Simulation summary

polar orthorhombic (Pca21) Hf0.5Zr0.5O2 with Tm on 6.25% of the cation sites and compensating vacancies on 1.56% of the O sites (stress-free, one quasi-random Hf15Zr15Tm2O63 cell, uniform polarization reversal through the tetragonal structure) was studied in r2SCAN+rVV10 (remark: not checked against measurements), where its energy barrier for polarization reversal equals 45.4 meV per formula unit, its ΔE(reversed − initial), same dopant site occupancy equals 13.2 meV per formula unit and its Ps along c (ΔP/2) equals 49.3 μC/cm2.